ZnIr2Sc3 in No. 123 by DFT (PBEsol) => average volume per atom 16.8 Å^3/atom
In3Sc2Y3N8 in No. 8, Zr_Sc center (site 2 of 2), 1 of 4 replaced by hybrid DFT (HSE06) => theoretical largest energy gap near the Fermi level 1.749 eV, theoretical gap between the highest occupied and lowest unoccupied levels 0.000 eV
HgCdS2 in No. 26, (010) slab, 14.3 Å thick by r2SCAN+rVV10 => E_vac − E_VBM 6.07 eV
BiAcKCsTe4 in No. 10 by SCAN => reciprocal of the direction-averaged inverse hole effective mass 0.559 m_e
Al9CuAgPt in No. 99, Pb_Al center (site 9 of 9), 1 of 36 replaced by DFT (r2SCAN) => unit cell dimension a 2.830 angstrom, lattice parameter c 23.50 angstrom, average of the 12 shortest interatomic distances from the doping site 2.949 angstrom, relative variation of the volume per atom 1.960 %
Ge3Te4 in No. 12 by DFT (r2SCAN) => average volume per atom 28.2 Å^3/atom
AlNi4 in No. 74, (001) slab, 17.8 Å thick by DFT (r2SCAN) => DOS within ~0.2 eV of E_F 0.696 states/eV per atom, spin polarization near the Fermi level -44.99 %, maximum local spin moment 0.575 μB
AlCr in No. 74, Al_Cr^0 center, 36-atom supercell, Al-rich conditions by DFT (LDA) (remark: doubtful: it includes the strain energy of another functional's geometry) => ΔE_f 0.59 eV
Hf3Zr2MnGaSb2 in Amm2 by DFT (r2SCAN) => K_0 107 GPa
Sc3Ru2Au in P4/mmm by DFT (LDA) (remark: doubtful: it includes the strain energy of another functional's geometry) => ΔH_f -0.69 eV/atom
PdNbSi in No. 189 by hybrid DFT (HSE06) => DOS within ~0.2 eV of E_F 0.647 states/eV per atom
FrRbMnF6 in F-43m, (110) surface, 12.5 Å film by DFT (r2SCAN) => electron affinity (EA) 4.21 eV
Pd13Fe3 in No. 38, Cu_Pd center (site 3 of 7), 1 of 26 replaced by DFT (PBEsol) => DOS within ~0.4 eV of E_F 0.948 states/eV per atom, spin polarization near the Fermi level -35.20 %, maximum local spin moment 3.316 μB
SnBa4F10 in No. 87 by GAM (remark: doubtful: it includes the strain energy of another functional's geometry) => ΔH_f -3.58 eV/atom
Co4FeCuSe8 in No. 119, V_Se^0 center (next to 3 Co and 1 Fe), 28-atom supercell by DFT (PBEsol) (remark: not the ground state) => DOS within ~0.4 eV of E_F 0.632 states/eV per atom, spin polarization near the Fermi level -19.23 %, net magnetic moment of the simulation cell (spin only) 5.88 μB, maximum local spin moment 2.804 μB
Cu3Au in No. 47, Pd_Au center, 1 of 8 replaced by BEEF-vdW => DOS within ~0.4 eV of E_F 0.284 states/eV per atom
V2WFe in Fm-3m, (110) surface, 4.2 Å film by DFT (r2SCAN) => mean distance to the closest neighbouring atom 2.339 angstrom, slab thickness between the outermost nuclei 2.140 angstrom, shortest interatomic distance 2.296 angstrom
Mo5Ta2Ti in No. 139, Ti_Mo^0 center (next to 8 Mo), 32-atom supercell by r2SCAN+SOC => DOS within ~0.4 eV of E_F 0.883 states/eV per atom
AuCaP in No. 194, As_P center, 1 of 8 replaced by DFT (PBEsol) => ΔE_sub 0.14 eV
PtTi3Se6 in No. 148, O_i^0 center, 30-atom cell, μ_i = μ_i(pure element) by DFT (PBEsol) => ΔE_f -1.11 eV
Ni3Si4 in No. 166, (10-11) slab, 9.3 Å thick by MVS => DOS within ~0.2 eV of E_F 0.406 states/eV per atom
Zr2La13Ca in No. 38, small pair separation by DFT (r2SCAN) (remark: doubtful) => E_int of the pair (< 0 for attraction) -0.097 eV
CuLi2As in No. 164, Zn_Li center, 1 of 36 replaced by hybrid DFT (HSE06) => DOS within ~0.4 eV of E_F 0.048 states/eV per atom
CaSr2BaSb2O in No. 107, (100) slab, 4.9 Å thick by DFT (r2SCAN) => γ_surf 0.55 J/m2